First-principles data

| Crystal | Symmetry | System | Functional | Remark | ¹⁷⁷Hf isotropic hyperfine parameter a_iso [MHz] | Dipolar ¹⁷⁷Hf hyperfine coupling constant T (A∥ = a_iso + 2T) [MHz] |
|---|---|---|---|---|---|---|
| HfZrO4 | Pc | Al on Hf's site next to Sc on Hf's site, polar orthorhombic phase, Hf and Zr in alternate (001) planes, charge -1, spin 1/2, about C1 symmetry, nucleus: Hf with 7 O at 2.03 to 2.31 Å, 4.81 Å from the atom with the most spin | DFT-HSE06 | this charge is never the stable one; the isotropic part lacks core polarization | 2.60 | 0.47 |
| monoclinic HfO2 | - | (N_i–Nb_Hf) defect complex, charge -1, spin 1/2, about C1 symmetry, nucleus: Hf with 7 O at 2.05 to 2.24 Å, 4.09 Å from the atom with the most spin | DD-PBE0 on HSE06 geometries | hardly checked against measurements for such a metal; this charge is never the stable one; the isotropic part lacks core polarization | 5.90 | 0.55 |
| zircon-type HfSiO4 | - | (Si_Hf–B_Si) defect complex, charge -2, spin 1/2, about Cs symmetry, nucleus: Hf with 8 O at 2.10 to 2.32 Å, 3.34 Å from the atom with the most spin, mean of 2 alike | DD-PBE0 on HSE06 geometries | the isotropic part lacks core polarization | -2.18 | -0.07 |
| cubic In2O3 | - | (Zn_In–Hf_In) defect complex, charge +1, spin 1/2, on the In site with 6 O at a mean 2.19 Å and the In site with 6 O at a mean 2.19 Å, about C1 symmetry, nucleus: Hf with 6 O at 2.04 to 2.20 Å, part of the defect, 5.07 Å from the atom with the most spin | DD-PBE0 on HSE06 geometries | a lower, rearranged state exists; the isotropic part lacks core polarization | -0.31 | 0.05 |